DFT results

1. orthorhombic cadmium mercury zinc telluride Cd₂HgZnTe₄ [Amm2, #38]: PET-OMAD-S (machine-learned potential) volume per atom 32.7 Å^3/atom
2. rhombohedral gold gallium selenide AuGaSe₂ [R3̄m, #166], at the lattice parameters of AuAlSe₂: DFT-HSE06 calculated energy band gap 0.90 eV